Simulation summary

We ran HSE06 on orthorhombic Mg2AsN3 (Cmc21, no. 36) and found that its magnetic moment is 0.00 μB per atom.
We ran r²SCAN+rVV10 on monoclinic VPa2O6 (C2/m, no. 12) and found that its magnetic moment is 0.00 μB per atom.